DFT results

| Compound | Symmetry | Case | lab value | Method | Remark | Result |
|---|---|---|---|---|---|---|
| Er₃NiAl₃Ge₂ | #189 | - | - | r²SCAN | - | vibrational free energy (50 K) 32 meV/atom; vibrational free energy (100 K) 29 meV/atom; vibrational free energy (200 K) 11 meV/atom; vibrational free energy (298 K) -18 meV/atom; vibrational free energy (600 K) -148 meV/atom; vibrational free energy (1000 K) -381 meV/atom |
| Ga7BN8 | Cm | - | - | r²SCAN | - | mean on site force constant (Ga) 322 N/m; mean on site force constant (B) 238 N/m; mean on site force constant (N) 325 N/m |
| orthorhombic CuS | #63 | electron transport | - | HSE06 + spin-orbit coupling | - | Seebeck coefficient at 300 K (doping 1e+18 per cm³) 5 μV/K; Seebeck coefficient at 300 K (doping 1e+19 per cm³) 5 μV/K; Seebeck coefficient at 300 K (doping 1e+20 per cm³) 5 μV/K; Seebeck coefficient at 300 K (doping 1e+21 per cm³) 7 μV/K |
| NdGaO3 | Pnma | at 600 K | - | r²SCAN | - | median free path (heat carriers) 18 nm; median speed (heat carriers) 3.0 km/s; median lifetime (heat carriers) 5.9 ps |
| Zr₂RuPdSb₂ | #122 | - | - | r²SCAN | signs depend on the cell's orientation | second-harmonic coefficient (d14) 37.7 pm/V |
| TmPdAs | #62 | electron transport | - | r2SCAN + spin-orbit coupling | The undoped crystal's own electrons and holes change the coefficient by 10 μV/K or more up to 10¹⁹ per cm³ at 300 K, up to 10²⁰ at 600 K and up to 10²⁰ at 900 K, and the second set's often at heavier doping and lower temperature too. Those values hang on the gap, and on giving electrons and holes the same relaxation time. r2SCAN usually makes a gap too narrow. In the DFT code and without spin-orbit coupling, HSE06 gives these bands no gap | Seebeck coefficient at 600 K (doping 1e+18 per cm³) -11 μV/K; Seebeck coefficient at 600 K (doping 1e+19 per cm³) -30 μV/K; Seebeck coefficient at 600 K (doping 1e+20 per cm³) -138 μV/K; Seebeck coefficient at 600 K (doping 1e+21 per cm³) -89 μV/K |
| CsBeCl₃ | #12 | at 300 K | - | r2SCAN+rVV10 | - | frequency below which heat is carried (50%) 26 cm-1; frequency below which heat is carried (90%) 80 cm-1 |
| ZrO2 | P42/nmc | at 300 K | thermal conductivity = 3 W/(m K) (tetragonal (Y-TZP), ceramic, yttria-stabilised) | r²SCAN | - | lattice thermal conductivity 5.6 W/(m K); isotopically pure lattice thermal conductivity 5.6 W/(m K); lattice thermal conductivity in 100 nm grains 4.8 W/(m K); lattice thermal diffusivity 2.0 mm²/s; isochoric heat capacity 2.78 MJ/(m³ K); heat capacity weighted anharmonic linewidth percent of frequency 5.1 |
| HfTi₂Ni₃PdAs₄ | #6 | - | - | r²SCAN | - | mean phonon frequency 184 cm-1; Debye temperature of the mean phonon frequency 352 K; widest phonon gap 14 cm-1; zero point energy 34.2 meV/atom; isochoric specific heat at 298 K 0.298 J/(g K) |
| CuScTiS₄ | #74 | holes in the valence band | - | r2SCAN + spin-orbit coupling | The undoped crystal's own electrons and holes change the coefficient by 10 μV/K or more up to 10²⁰ per cm³ at 300 K, up to 10²⁰ at 600 K and up to 10²⁰ at 900 K, and the second set's often at heavier doping and lower temperature too. Those values hang on the overlap, and on giving electrons and holes the same relaxation time. r2SCAN can close a real gap. HSE06 gives these bands a gap of 0.34 eV | highest power factor over relaxation time (with a coefficient of at least 100 microvolt per K, 600 K) 26 ×10¹⁰ W/(m K² s) |
| Ba₄Zr₃TiO₁₂ | #107 | electron transport | - | HSE06 + spin-orbit coupling | - | highest power factor over relaxation time (300 K) 15 ×10¹⁰ W/(m K² s); highest power factor over relaxation time (600 K) 44 ×10¹⁰ W/(m K² s); highest power factor over relaxation time (900 K) 69 ×10¹⁰ W/(m K² s) |
| Ge3O4 | Pbam | - | - | r²SCAN | - | vibrational free energy (50 K) 64 meV/atom; vibrational free energy (100 K) 62 meV/atom; vibrational free energy (200 K) 53 meV/atom; vibrational free energy (298 K) 36 meV/atom; vibrational free energy (600 K) -52 meV/atom; vibrational free energy (1000 K) -225 meV/atom |